Calculated properties

Cu3Al (Pmmn), 0.2 at.% excess Cu, with the a axis shorter than b
functional: r²SCAN + dilute-defect thermodynamics
remark: this method missed its lab check on diffusion in compounds; a lower path may exist
apparent c-axis diffusion activation energy at 300 °C, Al antisite–vacancy complex mechanism, formation plus migration: 2.69 eV
apparent c-axis diffusion activation energy at 300 °C, Cu antisite–vacancy complex mechanism, formation plus migration: 2.11 eV
Q2V,eff (∥ c, 300 °C), E_f,2V + Em,2V: 3.23 eV

Al3Zr (I4/mmm), 0.2 at.% excess Zr, D023 structure
functional: PBEsol + dilute-defect thermodynamics
remark: the same calculation in r2SCAN missed its lab check on diffusion in compounds; a lower path may exist
effective activation energy for diffusion in the basal plane via the Al antisite-vacancy pair at 300 °C (formation + migration): 9.47 eV
in-plane (⟂ c) effective diffusion activation energy at 300 °C, divacancy mechanism, including formation and migration terms: 6.02 eV

CuAl (C2/m), 0.2 at.% excess Al, cell with β = 125°
functional: RPBE + dilute-defect thermodynamics
remark: the same calculation in r2SCAN missed its lab check on diffusion in compounds; a lower path may exist
effective activation energy for diffusion along a via the Al antisite-vacancy pair at 300 °C (formation + migration): 1.16 eV
effective activation energy for diffusion along a via the Cu antisite-vacancy pair at 300 °C (formation + migration): 3.18 eV

Al3V (I4/mmm), 0.2 at.% excess Al, D022 structure
functional: PBEsol + dilute-defect thermodynamics
remark: the same calculation in r2SCAN missed its lab check on diffusion in compounds; uses lower magnetic states in which it wasn't relaxed
apparent c-axis diffusion activation energy at 300 °C, Al antisite–vacancy complex mechanism, formation plus migration: 4.67 eV